First-principles data

We ran LDA on CoPtNi2Si4 [No. 6] (biaxially strained by +1.2% in the (001) plane) and found that its DOS within ~0.2 eV of E_F is 0.273 states/eV per atom, its E_strained − E_unstrained is 3.695 meV/atom and its mean in-plane normal stress in the tension-positive convention is 3.908 GPa.

We ran r2SCAN on Au4SnIn [No. 146] (at 8 GPa) and found that its DOS within ~0.2 eV of E_F is 0.274 states/eV per atom.